MoSi2 [I4/mmm], S migration by the interstitial mechanism | r2SCAN (remark: not checked against measurements) | Em in the (001) plane (w/o ZPE): 1.07 eV | zero-point-corrected activation energy for migration in the (001) plane: 1.06 eV
Ta2N [P-31m], P migration by the interstitial mechanism, at rest P takes a site of N and pushes that atom out | PBEsol on rescaled r²SCAN geometries (remark: not checked against measurements; the lowest interstitial has a host atom off its site, which may take a high barrier to reach; in the undisturbed crystal it would dissolve less, bind to vacancies more strongly and perhaps move faster; reaching this path from the most stable site may cost more) | Em in the (001) plane (w/o ZPE): 2.62 eV | diffusion barrier in the (001) plane with r2SCAN zero-point correction: 2.58 eV
Ti2AlN [P63/mmc], B migration by the interstitial mechanism | PBEsol on rescaled r²SCAN geometries (remark: not checked against measurements) | Em in the (001) plane (w/o ZPE): 1.08 eV | diffusion barrier in the (001) plane with r2SCAN zero-point correction: 1.07 eV
titanium diboride [P6/mmm], F interstitial migration | PBEsol on rescaled r²SCAN geometries (remark: not checked against measurements) | Em in the (001) plane (w/o ZPE): 1.24 eV | diffusion barrier in the (001) plane with r2SCAN zero-point correction: 1.21 eV
TiAlN₂ [I4₁/amd], Cl interstitial migration, stable configuration: substitutional Cl on the N sublattice plus the ejected N atom | r2SCAN (remark: not checked against measurements; the small cell strains the interstitial, raising its energy; the small cell strains the saddle, raising its energy; a lower path may have been missed; by separate channels that join only at a higher energy) | Em in the (001) plane (w/o ZPE): 3.60 eV | zero-point-corrected activation energy for migration in the (001) plane: 3.59 eV
vanadium disilicide [P6₂22], N interstitial migration | r2SCAN (remark: not checked against measurements; by separate channels that join only at a higher energy) | Em in the (001) plane (w/o ZPE): 0.80 eV | zero-point-corrected activation energy for migration in the (001) plane: 0.76 eV